Simulation summary

Calculations on calcite-type InBO3 (R-3c) (+2% [1-100] uniaxial strain) with DFT-LDA yield a hole effective mass (harmonic mean over directions) of 1.479 m0, a total energy per atom referenced to zero strain of 2.873 meV atom⁻¹ and a uniaxial tensile stress (negative in compression) of 4.480 GPa.